{"compound": "CH2OH/Ir(111) precovered with hfac at a density of 1.9 nm⁻²", "system": "1.61 nm² cell, hfac: hexafluoroacetylacetonate", "method": "rev-vdW-DF2", "shortest C–Ir bond length between adsorbate and surface [Å]": 2.09, "shortest O–Ir bond length between adsorbate and surface [Å]": 2.21, "intramolecular C–H bond length of the adsorbed species [Å]": 1.09, "intramolecular C–O bond length of the adsorbed species [Å]": 1.47, "intramolecular O–H bond length of the adsorbed species [Å]": 1.00}